DFT results

When the reaction [C4H10O3P]H* + Ru(EtCp)2 → [C4H10O3P]Ru(EtCp)* + EtCpH (Ru(EtCp)2 = bis(ethylcyclopentadienyl)ruthenium) at a full inhibitor layer of butylphosphonic acid (bound by BuPO3H2 + OH* → PC4H10O3* + H2O; 3.3 per nm²) on OH-terminated amorphous HfO<sub>2</sub> (6.7 OH nm⁻²) (1.19 nm² supercell) is calculated with r²SCAN+rVV10 (remark: not checked against measurements; one patch of a glass that a learned potential made), the ΔE<sub>r</sub> for forming the adsorbed products from the non-interacting reactants is 0.88 eV and the reaction energy from the separated reactants to the separated products is 1.79 eV. When the reaction MoO<sub>2</sub>(C<sub>2</sub>H<sub>5</sub>)Br* + H* → MoO<sub>2</sub>Br* + C<sub>2</sub>H<sub>6</sub>* on the Mo(110) surface is calculated with optB88-vdW//rev-vdW-DF2 (remark: this method puts whole depositions too far uphill), the ΔE<sub>r</sub> (each adsorbed species calculated separately) is 0.37 eV. We ran RPBE//rev-vdW-DF2 on the bond scission of adsorbed CH<sub>3</sub>C(C)CH<sub>3</sub> that gives CH<sub>3</sub>C(C)CH<sub>2</sub>* and H* on ruthenium (10-11) (remark: not checked against measurements) and found that its ΔE<sub>r</sub> (each adsorbed species calculated separately) is -0.21 eV. When MoO<sub>2</sub>Br<sub>2</sub>* + Si* → MoO<sub>2</sub>Br* + SiBr* on Si-terminated Mo<sub>3</sub>Si(110) is calculated with r²SCAN+rVV10//rev-vdW-DF2 (remark: this method puts whole depositions too far uphill), the ΔE<sub>r</sub> (each adsorbed species calculated separately) is 0.29 eV. When loss of one O atom from adsorbed CH<sub>3</sub>O to the surface, forming CH<sub>3</sub>* and O*, on Al-terminated Al<sub>3</sub>Ta(110) is calculated with rev-vdW-DF2 (remark: not checked against measurements), the ΔE<sub>r</sub> (each adsorbed species calculated separately) is -0.79 eV. When the reaction SiHCl3 → SiHCl2* + Cl* on OH-terminated amorphous Al<sub>2</sub>O<sub>3</sub> (7.2 OH nm⁻²) (1.11 nm² supercell) is calculated with optB88-vdW//r²SCAN+rVV10 (remark: not checked against measurements; a product has no bond to the surface, and might desorb; one patch of a glass that a learned potential made; other bonds change too; the slab has a lower form), the ΔE<sub>r</sub> for forming the adsorbed products from the non-interacting reactants is -1.06 eV. When the bond scission of adsorbed CH<sub>2</sub>NC that gives CHNC* and H* on cobalt (0001) is calculated with optB88-vdW//rev-vdW-DF2 (remark: not checked against measurements), the ΔE<sub>r</sub> (each adsorbed species calculated separately) is 0.11 eV. We ran r²SCAN+rVV10//rev-vdW-DF2 on the reaction CHCCHC* → CHCCC* + H* on Al-terminated θ-CuAl2(001) (remark: not checked against measurements; the surface itself rearranges) and found that its ΔE<sub>r</sub> (each adsorbed species calculated separately) is 0.08 eV. We ran r²SCAN+rVV10//rev-vdW-DF2 on the reaction SiClCH3* → SiCH3* + Cl* on Cu(111) (remark: not checked against measurements) and found that its ΔE<sub>r</sub> (each adsorbed species calculated separately) is -0.25 eV. We ran HSE06-D3(BJ)//r²SCAN+rVV10 on the reaction [C2H3O2]* + Ru(tmm)(CO)3 → [C2H3O2]Ru(tmm)(CO)2* + CO (Ru(tmm)(CO)3 = tricarbonyl(trimethylenemethane)ruthenium) at a full inhibitor layer of acetic acid (bound by AcOH + NH2* → C2H3O2* + NH3; 4.3 per nm²), less one molecule per cell, on amorphous Si3N4 with 4.3 NH2 and 4.3 NH per nm² (1.16 nm² cell) (remark: not checked against measurements; its edge-sharing tetrahedra may be unusually reactive; one patch of a glass that a learned potential made; the slab has a lower form) and found that its ΔE<sub>r</sub> for forming the adsorbed products from the non-interacting reactants is 0.61 eV and its reaction energy from the separated reactants to the separated products is 0.92 eV. When the reaction aniline → NHPh* + H* (by N-H scission, opening one of the surface's Si-N bonds) on amorphous Si2N2O with 1.7 NH2, 3.4 OH and 3.4 NH per nm² (1.18 nm² cell) is calculated with optB88-vdW//r²SCAN+rVV10 (remark: not checked against measurements; its edge-sharing tetrahedra may be unusually reactive; one patch of a glass that a learned potential made; the slab has a lower form), the ΔE<sub>r</sub> for forming the adsorbed products from the non-interacting reactants is -0.86 eV. When the reaction CH2CC* + O* → CHCC* + OH* on Ir(211) is calculated with rev-vdW-DF2 (remark: not checked against measurements), the ΔE<sub>r</sub> (each adsorbed species calculated separately) is 0.62 eV.